Computed values

In the lab, AgInS2 (chalcopyrite, I-42d) shows a band gap of 1.91 eV (300 K, direct, unpolarised light, photoconductivity) and a density of 5 g/cm³ (low-temperature form). With HSEsol, we obtain for AgInS2 (space group R-3m) a calculated least direct gap of 0.81 eV, a density of 6.18 g/cm³ and an energy above competing phases of 64 meV/atom. Calculations on Y2NbO5 (space group P-1) with r2SCAN meta-GGA yield a volume of 16 Å³ per atom.